Calculated properties

Crystal	Space group	Case	Functional	Result
Sc3Ru2Cu	P4/mmm	(110) surface, 9.1 Å film	LDA	work function 4.24 eV
Ga3P2As(100)	C2/m, #12	d_slab = 11.8 Å	HSE06	calculated VBM–CBM gap 1.23 eV